Au₂MgSrSi in I-4m2 / r²SCAN / field gradient Vzz (Sr) 4.13 ×10²¹ V/m² / field gradient's asymmetry (Sr) 0.00 / quadrupole coupling size (Sr) 30.5 MHz / highest NQR line (Sr) 5.08 MHz / field gradient Vzz (Mg) 0.84 ×10²¹ V/m² / field gradient's asymmetry (Mg) 0.00
CoWNb in Fddd / r²SCAN / resistivity times mean free path along worst axis 22.0 ×10⁻¹⁶ Ω m²
La2NF in R-3m / r²SCAN / states at the Fermi level per eV per atom of its element (La 5d) 0.46 / states at the Fermi level per eV per atom of its element (La 4f) 0.11 / states at the Fermi level per eV per atom of its element (N 2p) 0.034 / states at the Fermi level per eV per atom of its element (F 2p) 0.022
TaIr3In2 in P4/mmm / r²SCAN / electrons per atom (filled shells, In 5p) 2.2 / band centre from the Fermi level (filled shells, In 5p) -4.66 eV
ZnAu₄Ba₅ in P4/mmm / r²SCAN / states at the Fermi level 0.82 per eV per atom
Sr2CuSi in Amm2 / r²SCAN / mean Bader charge (Sr) 1.26 e / mean Bader charge (Cu) -1.07 e / mean Bader charge (Si) -1.44 e
PtVSe4 in Cm / r²SCAN+rVV10 / mean Bader basin volume (Pt) 17.3 Å³ / mean Bader basin volume (V) 9.7 Å³ / mean Bader basin volume (Se) 25.6 Å³
In₂Rh₆C in P4/mmm / HSE06 / computed band gap 0.00 eV
ZnNiSc in Pnma / r²SCAN / mean Bader charge (Sc) 1.54 e / mean Bader charge (Ni) -1.17 e / mean Bader charge (Zn) -0.36 e
CuPd₆Ni in C2/m / r²SCAN / site moments (Ni) 1.21 μB / site moments (Cu) 0.03 μB
CrYOSe₂ in C2/m / r²SCAN / electrons per atom (filled shells, Se 4p) 4.6 / band centre from the Fermi level (filled shells, Se 4p) -3.63 eV
VIn₃Cl₆ in P2₁/c / r²SCAN+U+rVV10 / nearest neighbours (V–Cl) 2.38 Å / nearest neighbours (In–Cl) 2.97 Å
Al₄NiGdGe₂ in R-3m / r²SCAN / mean Bader basin volume (Gd) 18.4 Å³ / mean Bader basin volume (Ni) 30.6 Å³ / mean Bader basin volume (Al) 8.6 Å³ / mean Bader basin volume (Ge) 32.7 Å³
AlGaAu₂Sr in P4/nmm / r²SCAN / bulk modulus 78 GPa
Ag₃K₂FrP₂ in R-3m / r²SCAN+rVV10 shifted to the HSE06 gap / refractive index at 589 nm (across c) 3.52 / refractive index at 589 nm (along c) 3.08
InRb₆P₃S₁₄ in C2/c / HSE06 / computed least direct gap 3.06 eV / computed band gap with spin-orbit coupling 3.06 eV
SnGa₃Ag₄Sr₂ in P-4m2 / r²SCAN / electrons per atom (filled shells, Sn 5s) 1.5 / band centre from the Fermi level (filled shells, Sn 5s) -7.36 eV / electrons per atom (filled shells, Sn 5p) 3.1 / band centre from the Fermi level (filled shells, Sn 5p) -2.72 eV
SrSeF₆ in R-3m / r²SCAN / electron density of states mass 6.1 m_e / effective density of conduction states at 300 K 3.8e+20 per cm³ / distance to the next conduction band 0.00 eV / hole mass 1.6 m_e / hole density of states mass 2.6 m_e / effective density of valence states at 300 K 1.1e+20 per cm³
Sn₃Ru₂La₃ in C2/m / r²SCAN / bulk modulus 69 GPa
SnS in P3m1 / r²SCAN+rVV10 / nearest neighbours (Sn–S) 2.62 Å
Pb₂O₃ in Cmcm / r²SCAN+rVV10 shifted to the HSE06 gap / computed onset above band gap 0.44 eV / onset of direct absorption at 10 per μm 2.62 eV / direct absorption at 589 nm 0.16 per μm / efficiency of an ideal solar cell 0.5 μm thick by direct absorption 14.3 %
ZnSeO₃ in P2₁/c / r²SCAN / elastic constant (C44) 25.8 GPa / elastic constant (C55) 38.4 GPa / elastic constant (C66) 24.6 GPa / elastic constant (C15) 29.7 GPa / elastic constant (C25) 2.9 GPa / elastic constant (C35) 19.6 GPa
MnP₂S₈ in P-1 / r²SCAN+rVV10 / energy of formation -0.31 eV/atom
CoPrLi₂H₈ in P-3m1 / r²SCAN / hole mass (in the ab plane) 0.23 m_e / hole mass (along c) 3.9 m_e
AlSc₂YO in P4/mmm / r²SCAN / electrons per atom (filled shells, Y 4d) 2.2 / band centre from the Fermi level (filled shells, Y 4d) -2.35 eV / electrons per atom (filled shells, Sc 3d) 1.8 / band centre from the Fermi level (filled shells, Sc 3d) -1.95 eV / electrons per atom (filled shells, Al 3p) 2.6 / band centre from the Fermi level (filled shells, Al 3p) -2.12 eV
CuLa₄Te₃ in Cmmm / r²SCAN+rVV10 / elastic constant (C11) 91.4 GPa / elastic constant (C12) 23.7 GPa / elastic constant (C13) 59.9 GPa / elastic constant (C22) 126 GPa / elastic constant (C23) 22.0 GPa / elastic constant (C33) 87.0 GPa
Rb3NbTe2Se2 in Fmm2 / r²SCAN+rVV10 / volume 38.9 Å³/atom
AuKPSeS₂ in C2/m / r²SCAN with spin–orbit coupling / valence spin splitting 0.00 meV / valence spin splitting coefficient α 0.00 eV Å / conduction spin splitting 0.00 meV / conduction spin splitting coefficient α 0.00 eV Å
Mo₂NpO₆ in P4₂/mnm / r²SCAN+U / states at the Fermi level 0.19 per eV per atom
MnAgCl₅ in Cc / HSE06 / computed band gap 1.43 eV
ScNiBi₂O₆ in Pc / r²SCAN+U / electron mass (at 3° from c) 3.7 m_e / electron mass (at 3° from the normal to the bc plane) 9.9 m_e / electron mass (along b) 11 m_e
GaYBaS₄ in P2₁/m / r²SCAN+rVV10 (remark: elastically unstable) / density 4.11 g/cm³